Bi2SCl [#166] by r2SCAN+rVV10 => net spin moment 0.0 μ_B/atom